Calculated properties

- TaFeGa<sub>5</sub> (P4/mmm): AM05 DOS within ~0.4 eV of E<sub>F</sub> 0.514 states/eV per atom